First-principles data

crystal  symmetry  case  functional  remark  ²⁹Si isotropic hyperfine coupling constant [MHz]  A$_{dip}$(²⁹Si) (A∥ = A$_{iso}$ + 2A_dip) [MHz]
diamond cubic Si  Fd-3m  Ag on Si's site, charge -2, spin 1/2, about C1 symmetry, nucleus: Si with 4 Si at 2.36 to 2.37 Å, 5.84 Å from the atom with the most spin  DD-PBE0 on HSE06 geometries  rough, as it's sensitive to the k-mesh; the isotropic part lacks core polarization  -21.0  -3.49
4H-silicon carbide  P6$_3$mc, no. 186  complex of an O dopant on a C site and a F interstitial (O$_\text{C}$–F$_\text{i}$), 4H polytype, charge 0, spin 1/2, on the quasi-cubic site of C, about Cs symmetry, nucleus: Si with 4 C at 1.88 to 1.89 Å, 5.0 Å from the atom with the most spin, mean of 2 alike  HSE06  the isotropic part lacks core polarization  -23.5  -0.81